Calculated properties

PBEsol predicts that a neutral Mn vacancy (next to 3 Ge, 10 Mn and 2 Si) in Mn10Ge3Si3 [P-62m] (32-atom cell) has a mean density of states in a window of roughly ±0.4 eV centred on E_F of 0.916 states/eV per atom, a degree of spin polarisation around E_F of 3.29 %, a total spin moment per cell of 38.78 μB and a largest atomic spin magnetic moment of 2.760 μB.

r²SCAN+rVV10 gives Ru2Si [Pnma] a mean density of states in a window of roughly ±0.4 eV centred on E_F of 0.732 states/eV per atom.

HISS gives a Hf-for-Sn substitution in Se4SnTi [P-1] (1-in-4 replacement) (remark: doubtful: the cells may differ in a second way, such as a distortion that only some of them made, so their differences needn't come from the stated change) a mean density of states in a window of roughly ±0.4 eV centred on E_F of 0.082 states/eV per atom.

r2SCAN gives a neutral vacancy on the Ga sublattice (site 3 of 5) in Ga12Sc3Zr [P4/mmm] (32-atom host supercell) a mean density of states in a window of roughly ±0.4 eV centred on E_F of 0.341 states/eV per atom.

r²SCAN+SOC gives a Br-for-Se substitution in InPd5Se [P4/mmm] (1-in-4 replacement) a mean density of states in a window of roughly ±0.4 eV centred on E_F of 0.427 states/eV per atom.

HSE06 predicts that CuHf2Bi3 [P-4m2] has a mean density of states in a window of roughly ±0.4 eV centred on E_F of 0.415 states/eV per atom.

PBEsol gives MoPd4 [R-3m] a mean density of states in a window of roughly ±0.4 eV centred on E_F of 1.149 states/eV per atom.

PBEsol predicts that FeGe2In3Sc3 [P31m] has a mean density of states in a window of roughly ±0.4 eV centred on E_F of 0.573 states/eV per atom.